First-principles data

Formula & Space group & Method & Lowest ω_opt(Γ) (< 0 if imaginary) [cm-1] \\
\hline
GaAlSb2 & P-4m2 & PET-OMAD-S (machine-learned potential) & 59.96 \\